compound & case & functional & remark & result \\
\hline
Si(100)(2×1) with 0.5 ML OH and 0.5 ML H paired on each dimer, with OH confined to one side of the row & Cl atom (bonded to B; one of 3 alike) of intact adsorbed BCl3, 0.85 nm⁻² coverage & r2SCAN on r2SCAN+rVV10 geometries & at best metastable, as a reacted form is lower & net Bader charge of the chlorine atom in the ground state -0.72 e; final-state Bader charge of Cl, including the core-hole charge 0.01 e; adsorbate Bader electron gain in the core-hole state (overstates charge transfer) 0.12; range (max − min) of Cl 2p3/2 shifts over like atoms in the initial-state approximation 0.21 eV \\
bare Ru(0001) & Cl atom (in ClSi; bonded to Si) of reacted SiCl2 (split into ClSi (on Ru) and Cl (on Ru)), coverage 0.99 per nm² & r2SCAN on r2SCAN+rVV10 geometries & other products may be lower & net Bader charge of the chlorine atom in the ground state -0.74 e; final-state Bader charge of Cl, including the core-hole charge -0.08 e; adsorbate Bader electron gain in the core-hole state (overstates charge transfer) 0.90 \\